* CuCrF6 (R-3), for T = 300 K: r2SCAN+U lattice thermal conductivity 14 W/(m K), isotopically pure lattice thermal conductivity 14 W/(m K), lattice thermal conductivity in 100 nm grains 9.7 W/(m K), lattice thermal diffusivity 4.4 mm²/s, isochoric heat capacity 3.05 MJ/(m³ K), heat capacity weighted anharmonic linewidth percent of frequency 1.8
* calcite CaCO3 (R-3c), at 300 K: DFT-r2SCAN lattice thermal conductivity (a) 3.7 W/(m K), lattice thermal conductivity (b) 3.7 W/(m K), lattice thermal conductivity (c) 4.0 W/(m K) [measured: thermal conductivity = 4.64 W/(m K) (in the basal plane, 273 K), thermal conductivity = 0.055 W/(cm K) (single crystal, along c, at 273 or 293 K)]